First-principles data

r2SCAN meta-GGA gives a Si dangling bond (backed by two Ge and one Si) near the interface of HfO2/SiO2 on Si0.75Ge0.25(001) strained to Si (0.6 Å into the Si0.75Ge0.25 from interface 4, the lower (001) face of Si0.75Ge0.25 against SiO2, total charge 0, reaction: Si• + HCl → Si-Cl + H) (remark: one path at one site in one model; a route with other bond changes is lower; the released atom ends up bonded, not free; not checked against measurements) a ΔE<sub>TS</sub> vs. DB⁰ + HCl(g) of 1.51 eV.
HSE06 hybrid DFT predicts that three-coordinated Si defect (2 × N, 1 × O neighbors) near the interface of Si(001) with Si<sub>2</sub>N<sub>2</sub>O (3.5 Å into the amorphous Si2N2O from interface 1, total charge 0, reaction: Si• + HCl → Si-Cl + H) (remark: one path at one site in one model; an end point may not be fully relaxed; more than one step, with one saddle converged; not checked against measurements) has a ΔE<sub>TS</sub> vs. DB⁰ + HCl(g) of 1.57 eV.